1. Al(CH3)2Cp adsorbed on Al/Cu-terminated θ-CuAl2(101): r²SCAN+rVV10//rev-vdW-DF2 (remark: the same calculation in rev-vdW-DF2 missed its lab check) formation energy (against Al(CH3)2Cp(g)) -1.45 eV, formation energy with Al(s), CH4(g) and H2(g) as reference states 6.43 eV
2. abstraction HfI4(g) + SiCl3(g) → HfI3(g) + SiCl3I(g): ωB97M-V//ωB97X-D3(BJ) (remark: this method missed its lab check on transition metals' reaction enthalpies; strong spin-orbit coupling is left out) enthalpy change of the reaction at 298 K 34.6 kJ mol⁻¹, ΔG_rxn (100 °C, 1 bar) 29.5 kJ mol⁻¹, ΔG_rxn (200 °C, 1 bar) 27.7 kJ mol⁻¹, ΔG_rxn (300 °C, 1 bar) 25.8 kJ mol⁻¹, ΔG_rxn (400 °C, 1 bar) 23.8 kJ mol⁻¹
3. ordered Hf0.5Zr0.5O2 (Pc, No. 7), Y dopant on a Zr site paired with an Y dopant on a Zr site (YZr–YZr), polar orthorhombic phase, Hf and Zr in alternate (001) planes, charge -1, spin 1/2, about C1 symmetry, nucleus: O with 2 Hf at 2.10 to 2.17 Å, 1 O at 2.38 Å and 1 Y at 2.40 Å, with the most spin: r²SCAN on HSE06 geometries (remark: this charge is never the stable one) electric quadrupole interaction constant eQV_zz/h of O-17 -9.79 MHz, site spin magnetisation (Voronoi-cell integration) 0.591 electrons
4. heavily arsenic-doped ZnO (P63mc, 6.25% of the zinc replaced, 2.6×10²¹ dopant atoms/cm³), periodic array of neutral dopants, undoped r2SCAN lattice, site symmetry m, no SOC: r2SCAN (remark: not checked against measurements) retained spectral weight (unfolded band, Fermi surface) 62 %, As-projected weight of the band at EF 7.0 %, site-projected band weight at the Fermi surface (replaced atom, before doping) 2.6 %
5. 3C-SiC(001)-2×1 with the rest of the surface covered by H, reaction B(CH3)3(g) → B(CH3)2* + CH3* (dissociative adsorption) at the two atoms of one dimer (bare Si and bare Si), A = 1.52 nm² per surface cell: HSE06-D3(BJ)//r²SCAN+rVV10 (remark: not checked against measurements) ΔE_ads before reaction (negative if bound) -0.73 eV, E_rxn (product vs. separated reactants) -2.94 eV
6. CH4 adsorbed on the mixed aluminum/cobalt-terminated (110) face of CoAl already covered with 6.6 Al(CH3) species per square nanometer, in-plane cell area 0.91 nm²: rev-vdW-DF2 carbon–hydrogen bond length in the adsorbate 1.10 Å
7. a-InGaZnO (In:Ga:Zn = 1:2:1), interstitial H (charge -1; with two electrons trapped on metals): r2SCAN (remark: not checked against measurements; a learned potential made the glass; without the cell's charged background, about 0.2 eV higher per unit of positive charge; with the core hole its sign may differ; some sites may ionize in a larger cell; most sites include a lasting rearrangement of the glass; most sites are probably less stable than at charge +1) initial-state ΔEB(O 1s) (mean for non-hydroxyl O within 4 Å of the defect, referenced to the same atoms in the defect-free cell, averaged over 33 sites) -0.04 eV, ΔBE(O 1s) (initial state, with defect minus without for the same atoms, mean over non-OH O at r ≤ 4 Å from the defect, min over 33 sites) -0.32 eV, initial-state O 1s core-level shift (CLS) in binding energy, averaged over non-OH O within a 4 Å radius of the defect versus the same atoms in the pristine host, highest among 33 defect sites 0.24 eV
8. Cl substituting for Co at the Σ5 (310)[001] symmetric tilt grain boundary in fluorite CoSi2, substituting for Co 1.2 Å from the boundary plane, one solute atom per 0.89 nm²: r2SCAN (remark: not checked against measurements) energy change on moving the solute from a substitutional site in bulk CoSi2 to the segregation site -0.59 eV
9. bixbyite indium oxide (Ia-3, No. 206), native O interstitial paired with a Ti dopant on an In site (O_i–Ti_In), charge -1, on the In site with 6 O at 2.13 to 2.23 Å, atom: In with 7 O at 2.14 to 2.32 Å, 2.2 Å from the defect: PBEsol ΔSCF on r²SCAN geometries (remark: such values missed their lab check, which had only other elements) In 3d core-level shift relative to the same site in the perfect crystal -0.49 eV, In 3d binding energy minus its site-averaged value in the defect-free lattice -0.48 eV
10. germanium (Fd-3m, No. 227), interstitial iron atom at a 90° Shockley partial dislocation, Burgers vector 1/6⟨112⟩, line along ⟨110⟩, glide plane (111), core structure: glide set, with the double-period reconstruction, one defect per 16.1 Å of line: r2SCAN distance between Fe and its closest neighboring atom at the core, charge +1 2.40 Å, net atomic charge of Fe at the dislocation core from Löwdin population analysis, charge state +1 0.82 e, Hirshfeld-projected atomic moment of iron at the dislocation core for defect charge +1 2.67 Bohr magnetons, distance from the dislocation core center to the most stable site, q = +1 1.6 Å, excess Voronoi volume, in the undecorated dislocation core, of the lowest-energy site for defect charge +1 4.2 %
11. disilicon dinitride oxide (Cmc2_1, No. 36), Sb dopant on a Si site (SbSi), spin state with total moment 1 μB for defect charge -2 and 0 μB for defect charge -3, metastable form of the defect at charge -3: r2SCAN (remark: one charge is never the lowest (negative U); the same atoms are lower as another defect; such barriers missed their lab check, and real ones can be far lower) classical barrier to electron trapping by the defect in charge state -2, from configuration-coordinate curves 0.07 eV, Marcus barrier for electron capture in charge state -2 0.06 eV
12. bare Cu2O(111), C atom (in CH3O3S; bonded to 3 H and S) of reacted MeSO3H (split into CH3O3S (on Cu) and H (on O)), coverage 0.81 per nm²: PBEsol ΔSCF on r²SCAN+rVV10 geometries (remark: not checked against measurements; another termination may be more stable; the surface is metastable, as it has a lower form; includes a rearrangement of the slab; other products may be lower; less sure, as electrons probably drifted into a level that the hole pulls down) C 1s core-electron binding energy shift (ΔCEBE) from C attached to 3 H and one S in gaseous MsOH -1.22 eV